Calculated properties

r2SCAN run on wurtzite ZnO (P63mc), interstitial Mg, charge +2 (remark: rough, as an atom is too loosely held to be harmonic) finished: k_stretch(Mg–O) for the nearest O = 7.2 eV/Å², k_stretch(Mg–O) for the 2nd–3rd closest O atoms to Mg = 2.3 eV/Å², radial spring constant between magnesium and the 4th to 5th closest oxygen atoms = 0.4 eV/Å², k_stretch(Mg–O) for the 6th nearest O = -1.5 eV/Å², harmonic magnesium–zinc stretch constant for the 2 closest zinc atoms = 4.9 eV/Å², Mg–Zn bond-stretching force constant k (3rd closest Zn atom) = 4.6 eV/Å²